Simulation summary

compound; space group; system; functional; remark; result
bare Ru(0001); -; "reaction RuO4 → RuO3* + O* at a full inhibitor layer of N,N-dimethylaniline (bound by PhNMe2 → C8H10N* + ½ H2; 1.9 per nm²), 1.57 nm² cell"; r²SCAN+rVV10; "not checked against measurements; other bonds change too; the inhibitors move aside, over an unknown barrier"; energy of the adsorbed products relative to the separated reactants -4.08 eV
an O vacancy holding two H in amorphous Ga-Zn oxide (Ga:Zn = 2:1); -; mean over sites; HISS; "a learned potential made the glass; not checked against measurements"; "ΔE per H for filling the vacancy from H2(g), q = 0 (empty) → 0 (filled), E_F = E_CBM (negative = favorable) 0.01 eV; ΔE per H for filling the vacancy from H2(g), q = +2 (empty) → 0 (filled), E_F = E_CBM (negative = favorable) -0.85 eV"
MgO; Fm-3m; migration of the carbon interstitial, path: the lowest for long-range travel, charge +4; HSE06; not checked against measurements; "lowest eigenvalue of the saddle-point elastic dipole tensor relative to the orientation-averaged ground state (positive for lattice expansion) -8.5 eV; middle eigenvalue of ΔP = P_saddle − ⟨P_ground state⟩, with ⟨ ⟩ the average over orientations (positive for lattice expansion) 5.2 eV; highest principal value of the activation elastic dipole tensor (saddle point minus orientation-averaged ground state, positive for expansion) 18.8 eV"
H2O adsorbed on Rh(111) already carrying 11.9 O adatoms per square nanometre; -; slab area 1.01 × 10⁻¹⁴ cm² per cell; optB88-vdW//rev-vdW-DF2; the same calculation in rev-vdW-DF2 missed its lab check on clean surfaces; "binding energy to the surface (negative if bound) -0.72 eV; E_ads − E_ads(clean surface), positive if weaker -0.21 eV"
Ge dangling bond (backed by three O) with P in place of the Ge near the interface of nitrided GeO2 on Ge(001); -; d_int = 5.1 Å (in a-GeO2, from interface #1); TASK; "one site in one model; one charge is only metastable; the same calculation in HSE06 missed its lab check"; (+1/0) charge transition level above the Ge VBM -0.86 eV
low quartz (SiO2); -; vanadium replacing silicon, -1 charge state, S = 1, near-C2 symmetry; HSE06; -; "summed spin population Σρ(O) 0.17 electrons; summed spin population Σρ(Si) 0.02 electrons; summed spin population Σρ(V) 1.82 electrons"
an adlayer of atomic O on Hf/N-terminated HfN(100); -; 1.03 nm² cell; r²SCAN+rVV10//rev-vdW-DF2; "not checked against measurements; the surface itself rearranges; the program warned about an electronic state"; E_form per adsorbate (mean, 3.9 nm⁻², O2(g) reference) -4.14 eV
gas-phase reaction MoOF4 + Si(OH)(CH3)(OSiH3)2 → Mo(OSi(CH3)(OSiH3)2)(OH)F4; -; "second reactant: a molecular model of a silanol beside a methyl; surface modeled: a low-k organosilicate"; PBE0-D3(BJ)//ωB97X-D3(BJ); not checked against measurements; enthalpy of reaction at 298 K 2.0 kJ/mol